Computed values

With r2SCAN+rVV10, we obtain for a-SiYAlOxNy (Si:Y:Al = 58:37:5, O:N = 56:44) (remark: a learned potential made the glass; this method failed its lab check; its conductivities tend to be low) a κAF(100 K) of 0.402 W/m·K, a κAF(150 K) of 0.572 W/m·K, a κAF(200 K) of 0.696 W/m·K, a κAF(250 K) of 0.786 W/m·K, a κAF(400 K) of 0.944 W/m·K and a κAF(500 K) of 0.998 W/m·K.
Calculations on a-Si–C–H (38 at.% Si, 53 at.% C and 9 at.% H, density 2.538 g/cm³) with r2SCAN+rVV10 (remark: a learned potential made the glass; this method failed its lab check; its conductivities tend to be low) yield a κAF(600 K) of 1.40 W/m·K.
With r2SCAN+rVV10, we obtain for amorphous Hf59Al41 oxynitride with 49% N (remark: a learned potential made the glass) a cv (harmonic, 100 K) of 0.120 kJ/(kg K), a cv (harmonic, 150 K) of 0.184 kJ/(kg K), a cv (harmonic, 200 K) of 0.238 kJ/(kg K), a cv (harmonic, 250 K) of 0.281 kJ/(kg K), a cv (harmonic, 300 K) of 0.314 kJ/(kg K) and a cv (harmonic, 400 K) of 0.358 kJ/(kg K).
Calculations on a-In0.39Sn0.39Zn0.22O1.585 with r2SCAN+rVV10 (remark: a learned potential made the glass; this method failed its lab check; its conductivities tend to be low) yield a κAF(100 K) of 0.452 W/m·K, a κAF(150 K) of 0.594 W/m·K, a κAF(200 K) of 0.692 W/m·K, a κAF(250 K) of 0.760 W/m·K, a κAF(400 K) of 0.863 W/m·K and a κAF(500 K) of 0.894 W/m·K.